Simulation summary

Ga5AlB2N8 in P3m1, #156, at 12 GPa | MACE-MPA-0 (machine-learned potential) | volume 10 Å³/atom